Calculated properties

* amorphous WO$_3$ network, reaction W-O + NH3 → W-NH2 + H-O of one molecule with one W-O bond, reactant state with the molecule at the site, one scissile bond of 1.94 Å picked for a low-energy TS, attacked W centre bearing 5 O, departing O bearing 2 W at 105° to the scissile bond: r2SCAN+rVV10 (remark: a learned potential made the glass; other bonds change too; its cells are open ones, with large voids) Bader charge of the attacked W 3.05 e, Bader charge of the leaving O -1.05 e, Bader charge of the molecule's N -1.27 e, Bader charge of the transferred H 0.52 e